* filled β-cristobalite-type CsTaN2 [Fd-3m]: r2SCAN minimum Ta–N interatomic distance 1.92 Å, minimum Cs–N interatomic distance 3.68 Å
* intermetallic CoCu₂Al₇ [P4/mnc]: r2SCAN compression modulus 124 GPa
* ZrOF₂ [Pnna]: r2SCAN electron effective mass along b 0.84 mₑ, electron effective mass along c 5.8 mₑ, electron effective mass along a 5.9 mₑ
* Na₃HoSi₂O₇ [P6₃/m]: r2SCAN average Na Bader charge 0.88 e, average Ho Bader charge 2.25 e, average Si Bader charge 3.31 e, average O Bader charge -1.65 e
* Zr3ZnAl3 [C2/m]: r2SCAN V/N 18.8 Å³/atom
* intermetallic Hf₈Pd₃Ag [P4/mmm]: r2SCAN ε2^inter(0.5 eV) 41, ε2^inter(0.75 eV) 36, ε2^inter(1 eV) 30, ε2^inter(1.25 eV) 27, ε2^inter(1.5 eV) 24, ε2^inter(2 eV) 25
* intermetallic Ba₆Pd₂Ag [P-31m]: r2SCAN shear elastic modulus 8.2 GPa, Young's modulus 21.2 GPa, Poisson's ratio 0.29, mass per unit volume 4.48 g/cm^3, modulus of hydrostatic compression 17.1 GPa, universal elastic anisotropy (AU) 0.03
* intermetallic Cu₄AuZn [P6/mmm]: r2SCAN minimum Cu–Cu interatomic distance 2.41 Å, minimum Au–Zn interatomic distance 2.57 Å
* intermetallic RhPd₂Bi [P4/mmm]: r2SCAN 450 nm reflectance 67 %, 550 nm reflectance 64 %, 633 nm reflectance 61 %, 650 nm reflectance 61 %
* intermetallic LaAgIn₂ [Cmcm]: r2SCAN 5d-projected local density of states at the Fermi level per eV per lanthanum atom 1.01, 4f-projected local density of states at the Fermi level per eV per lanthanum atom 0.083, 4d-projected local density of states at the Fermi level per eV per silver atom 0.072, 5s-projected local density of states at the Fermi level per eV per indium atom 0.026, 5p-projected local density of states at the Fermi level per eV per indium atom 0.45
* intermetallic PdAu₂Sn₄ [R-3m]: r2SCAN computed bandgap 0.00 eV
* Sr2ScUO6 [P21/c]: HSE06 computed bandgap 3.90 eV